Computed values

We ran r²SCAN+rVV10 on hexagonal Mg(0001) deposited on cubic LaP(100) (remark: this method failed a lab check: work of separation) and found that its W_sep is 0.915 J/m^2.
We ran r²SCAN+rVV10 on cubic RuAl(100) deposited on orthorhombic PbCl2(001), coincidence cell 4 (remark: this method failed a lab check: work of separation) and found that its W_sep is 1.42 J/m^2.
When orthorhombic AgCuS(100) on a trigonal Se(10-10) substrate is calculated with r²SCAN+rVV10 with HSE06 band edges, the VBO (AgCuS − Se) is 0.617 eV and the CBO (AgCuS − Se) is 0.171 eV.
We ran r²SCAN+rVV10 on triclinic In4Sn3O12(001) deposited on rhombohedral MgPdF6(0001) and found that its W_sep is 1.08 J/m^2, its shortest interatomic distance across the interface is 1.91 Å and its interface dipole (ID) is -2.77 eV.
We ran r²SCAN+rVV10 on cubic LaTe(100) deposited on cubic SnTe(110), coincidence cell 3 (remark: this method failed a lab check: work of separation) and found that its W_sep is 1.01 J/m^2.
When the 2D heterostructure WS2/Bi2Se3 is calculated with r²SCAN+rVV10 with HSE06 band edges (remark: this method failed a lab check: barrier for holes), the VBO (Bi2Se3 − WS2) is -0.433 eV.
We ran r2SCAN meta-GGA on the (10-1) face of SnHf3O8 in P2, monoclinic and found that its specific surface energy is 2.16 J/m^2.
When the Nb2O5(100) (B-type pentoxide type)–Ni(111) interface is calculated with r²SCAN+rVV10 with HSE06 band edges, the φ_Bn is 0.477 eV.
We ran r²SCAN+rVV10 with HSE06 band edges on cubic InSb(110) on a hexagonal CdS(11-20) substrate and found that its VBO (InSb − CdS) is 1.73 eV and its CBO (InSb − CdS) is -0.372 eV.
When rhombohedral RbNdS2(10-14) deposited on tetragonal La2O2Te(103) is calculated with r²SCAN+rVV10, the W_sep is 1.02 J/m^2, the shortest interatomic distance across the interface is 2.36 Å and the interface dipole (ID) is -0.482 eV.
We ran r²SCAN+rVV10 on P-4m2 InGaSb2(100) [zincblende (110)] on R-3m SnSb2Te4(0001) and found that its W_sep is 0.228 J/m^2, its shortest interatomic distance across the interface is 3.34 Å and its interface dipole (ID) is 0.0392 eV.
We ran r²SCAN+rVV10 on Pt(001) on Al2O3(01−12) (corundum structure) and found that its interfacial separation is 2.05 Å.